Crystal	System	Theory	Remark	Thermodynamic energy threshold E_thr at 0 K [eV]
gas-phase electron–GeCl3(NC4H8) collision process yielding the GeCl2(NC4H8)⁺ fragment ion, a neutral Cl atom and 2 free electrons	ligand: pyrrolidino	PBE0-D3(BJ)//ωB97X-D3(BJ)	not checked against measurements	10.95
SbCl + Cl⁺ + 2e⁻ channel in the electron ionization of gas-phase SbCl2	-	ωB97M-V//ωB97X-D3(BJ)	not checked against measurements	16.21
gas-phase dissociative ionization e⁻ + GeH2(py) → GeH(py) + H⁺ + 2 e⁻	py: pyridine	CCSD(T)//ωB97X-D3(BJ)	not checked against measurements	16.52
gas-phase electron–MnI(CO)4 collision process yielding the Mn(CO)4⁺ fragment ion, a neutral I atom and 2 free electrons	-	B2GP-PLYP-D3(BJ)//ωB97X-D3(BJ)	not checked against measurements; a ground state's spin is unsure	10.77
Cl⁻ + SiH⁺ ion-pair channel of gas-phase SiHCl under electron impact	-	CCSD(T)//ωB97X-D3(BJ)	not checked against measurements	8.77
EI fragmentation AlH(AsH3) + e⁻ → [AsH3]⁺ + AlH + 2e⁻ (gas phase)	-	r2SCAN-D4//ωB97X-D3(BJ)	not checked against measurements; the neutral has a lower form	9.98
SiFI + I⁺ + 2e⁻ channel in the electron ionization of gas-phase SiFI2	-	B2GP-PLYP-D3(BJ)//ωB97X-D3(BJ)	not checked against measurements	11.73
gas-phase dissociative ionization e⁻ + YH(OMe)2 → YH(OMe)⁺ + OCH3 + 2 e⁻	-	r2SCAN-D4//ωB97X-D3(BJ)	not checked against measurements	10.40